{"compound": "amorphous Ga2O3", "system": "Ga atom (neighbours O at 1.87, 2.01, 2.04 and 2.05 Å; H at 1.52 Å; nearest metal Ga at 3.10 Å; 1.52 Å from the defect) at an O vacancy holding two H (charge 0; as two H on metals; the missing O was bonded to 3 Ga; nearest metals Ga at 1.8 Å, Ga at 1.8 Å, Ga at 2.5 Å, Ga at 3.1 Å and Ga at 3.5 Å)", "method": "LAK ΔSCF on r2SCAN geometries", "remark": "not checked against measurements; a learned potential made the glass", "core-level Ga 2p binding-energy shift (relative to its element's mean in the defect-free film) [eV]": -0.37}
{"compound": "amorphous In-Ga oxide (In:Ga = 3:1)", "system": "Ga atom (neighbours O at 1.82, 1.83 and 1.83 Å; H at 1.54 Å; nearest metal Ga at 2.87 Å; 1.54 Å from the defect) at an O vacancy holding two H (charge 0; as two H on metals; the missing O was bonded to 1 In and 2 Ga; nearest metals Ga at 1.9 Å, Ga at 2.0 Å, In at 2.3 Å, In at 3.2 Å and Ga at 3.2 Å)", "method": "r2SCAN ΔSCF", "remark": "not checked against measurements; a learned potential made the glass", "core-level Ga 2p binding-energy shift (relative to its element's mean in the defect-free film) [eV]": 0.17}
{"compound": "wurtzite gallium(III) nitride", "space_group": "P63mc", "system": "Zn-for-Ga substitution (ZnGa), charge -1, atom: Ga with 4 N at 1.91 to 1.96 Å, 3.2 Å from the defect", "method": "HSE06 ΔSCF on r2SCAN geometries", "remark": "such values missed their lab check, which had only other elements", "core-level Ga 2p binding-energy shift (relative to the perfect crystal) [eV]": -0.50}
{"compound": "amorphous-phase InGaZnO4", "system": "Ga atom (with a share of the trapped electrons; neighbours O at 1.84, 1.90 and 1.99 Å; nearest metal Zn at 2.51 Å; 1.69 Å from the defect) at an O vacancy (charge 0; the missing O was bonded to 1 In, 1 Ga and 2 Zn; nearest metals Ga at 1.7 Å, Zn at 1.8 Å, Zn at 2.3 Å, In at 2.4 Å and Zn at 3.2 Å)", "method": "r2SCAN ΔSCF", "remark": "not checked against measurements; a learned potential made the glass", "core-level Ga 2p binding-energy shift (relative to its element's mean in the defect-free film) [eV]": -0.92}
{"compound": "amorphous InGaZnO_x (In/Ga/Zn molar ratio 1/1/4)", "system": "Ga atom (with a share of the trapped electrons; neighbours O at 1.84, 1.96 and 2.08 Å; nearest metal Zn at 2.41 Å; 2.56 Å from the defect) at interstitial H (charge -1; as a hydroxyl; nearest metals Zn at 2.2 Å, Zn at 2.4 Å, Zn at 2.4 Å, Ga at 2.6 Å and In at 2.9 Å)", "method": "r2SCAN ΔSCF", "remark": "not checked against measurements; a learned potential made the glass; it may ionize in a larger cell; metals trap two of the electrons, and in HSE06 such forms are almost never as stable as charge +1; without the cell's charged background, about 0.2 eV higher per unit of positive charge", "core-level Ga 2p binding-energy shift (relative to its element's mean in the defect-free film) [eV]": -0.55}
{"compound": "SiO2 on the polar faces of GaN", "system": "Ga atom (bonded to 4 N at 1.94 to 1.97 Å; 4.9 Å from the defect's centre; 5.9 Å into the GaN from the interface at the Ga face (0001) of GaN) at interstitial H (charge -1; 5.2 Å into the GaN from the interface at the Ga face (0001) of GaN) in a stack", "method": "HSE06 ΔSCF", "remark": "atoms' shifts narrowly missed their lab check; one small model of the interface", "core-level Ga 2p binding-energy shift (relative to the mean line inside the GaN without the defect) [eV]": -0.32}
{"compound": "indium gallium oxide (amorphous, 1 In per 1 Ga)", "system": "Ga atom (neighbours O at 1.82, 1.82 and 1.97 Å; H at 1.54 Å; nearest metal Ga at 2.91 Å; 1.54 Å from the defect) at an O vacancy holding two H (charge 0; as two H on metals; the missing O was bonded to 1 In and 2 Ga; nearest metals Ga at 1.9 Å, Ga at 2.0 Å, In at 2.2 Å, In at 3.5 Å and Ga at 3.7 Å)", "method": "LAK ΔSCF on r2SCAN geometries", "remark": "not checked against measurements; a learned potential made the glass", "core-level Ga 2p binding-energy shift (relative to its element's mean in the defect-free film) [eV]": 0.03}
{"compound": "amorphous Al2O3 layer on beta-Ga2O3(-201)", "system": "Ga atom (bonded to 1 H at 1.75 Å and 3 O at 1.79 to 1.83 Å; bonded to the added H; 0.5 Å into the β-Ga2O3 from the interface) at an O vacancy with added H (charge +1; 1.0 Å into the β-Ga2O3 from the interface) in a stack", "method": "PBEsol ΔSCF on HSE06 geometries", "remark": "atoms' shifts narrowly missed their lab check; one small model of the interface; the glass has partly ordered", "core-level Ga 2p binding-energy shift (relative to the same atom without the defect) [eV]": 0.71, "initial-state part of the Ga 2p shift (relative to the same atom without the defect) [eV]": 1.02, "final-state (screening) part of the Ga 2p shift (relative to the same atom without the defect) [eV]": -0.31}
{"compound": "amorphous In-Ga-Zn oxide (In:Ga:Zn = 2:1:1)", "system": "Ga atom (with a share of the trapped electrons; neighbours O at 1.85, 1.94 and 2.01 Å; nearest metal Ga at 2.64 Å; 1.59 Å from the defect) at an O vacancy (charge 0; the missing O was bonded to 1 In and 2 Ga; nearest metals Ga at 1.6 Å, Ga at 1.6 Å, In at 2.1 Å, Zn at 3.2 Å and In at 3.2 Å)", "method": "HSE06 ΔSCF on r2SCAN geometries", "remark": "not checked against measurements; a learned potential made the glass", "core-level Ga 2p binding-energy shift (relative to its element's mean in the defect-free film) [eV]": -0.23}
{"compound": "Al0.25Ga0.75N coherently grown on (0001)-oriented GaN", "system": "Ga atom (bonded to 3 N at 1.88 Å; 2.0 Å from the defect's centre; 3.5 Å into the GaN from the interface at the N face (000-1) of GaN) at interstitial H (charge +1; 5.4 Å into the GaN from the interface at the N face (000-1) of GaN) in a stack", "method": "PBEsol ΔSCF on HSE06 geometries", "remark": "atoms' shifts narrowly missed their lab check; one small model of the interface; the alloy is an ordered stand-in", "core-level Ga 2p binding-energy shift (relative to the same atom without the defect) [eV]": 1.05, "initial-state part of the Ga 2p shift (relative to the same atom without the defect) [eV]": 1.18, "final-state (screening) part of the Ga 2p shift (relative to the same atom without the defect) [eV]": -0.13}
{"compound": "amorphous In-Ga-Zn oxide (In:Ga:Zn = 4:1:1)", "system": "Ga atom (neighbours O at 1.85, 1.89, 1.90, 1.91 and 2.13 Å; nearest metal Ga at 2.88 Å), defect-free, quenched sample 4", "method": "r2SCAN ΔSCF", "remark": "not checked against measurements; a learned potential made the glass", "core-level Ga 2p binding-energy shift (relative to its element's mean in the defect-free film) [eV]": -0.03}
{"compound": "amorphous In-Ga-Zn oxide (In:Ga:Zn = 1:2:1)", "system": "Ga atom (neighbours O at 1.82, 1.86, 1.89, 2.02 and 2.14 Å; nearest metal Zn at 3.01 Å), defect-free, quenched sample 3", "method": "r2SCAN ΔSCF", "remark": "not checked against measurements; a learned potential made the glass", "core-level Ga 2p binding-energy shift (relative to its element's mean in the defect-free film) [eV]": 0.34}
{"compound": "amorphous InGaZnO_x (In/Ga/Zn molar ratio 1/1/2)", "system": "Ga atom (neighbours O at 1.87, 1.88, 1.89, 1.93 and 2.15 Å; nearest metal Ga at 3.10 Å), pristine, quenched model 4", "method": "LAK ΔSCF on r2SCAN geometries", "remark": "not checked against measurements; a learned potential made the glass", "core-level Ga 2p binding-energy shift (relative to its element's mean in the defect-free film) [eV]": -0.08}
{"compound": "indium gallium oxide (amorphous, 1 In per 5 Ga)", "system": "Ga atom (neighbours O at 1.84, 1.86, 1.86 and 1.89 Å; nearest metal Ga at 3.00 Å), pristine, quenched model 2", "method": "r2SCAN ΔSCF", "remark": "not checked against measurements; a learned potential made the glass", "core-level Ga 2p binding-energy shift (relative to its element's mean in the defect-free film) [eV]": 0.14}
{"compound": "gallium zinc oxide (amorphous, 1 Ga per 2 Zn)", "system": "Ga atom (neighbours O at 1.81, 1.84, 1.86 and 1.88 Å; nearest metal Zn at 2.79 Å; 2.88 Å from the defect) at an O vacancy (charge +2; the missing O was bonded to 2 Ga and 2 Zn; nearest metals Zn at 1.6 Å, Zn at 2.1 Å, Ga at 2.4 Å, Ga at 2.9 Å and Zn at 3.1 Å)", "method": "r2SCAN ΔSCF", "remark": "not checked against measurements; a learned potential made the glass; includes a lasting rearrangement of the glass; without the cell's charged background, about 0.2 eV higher per unit of positive charge", "core-level Ga 2p binding-energy shift (relative to its element's mean in the defect-free film) [eV]": 0.12}
{"compound": "zinc-blende gallium(III) arsenide", "system": "Ru at an interstitial site (Ru_{i}), charge +2, atom: Ga with 4 As at 2.40 to 2.50 Å and 1 Ru at 2.61 Å, 2.6 Å from the defect", "method": "PBEsol ΔSCF on r2SCAN geometries", "remark": "such values missed their lab check, which had only other elements; one k-point can split like atoms by about 0.3 eV", "core-level Ga 2p binding-energy shift (relative to the perfect crystal) [eV]": 0.54}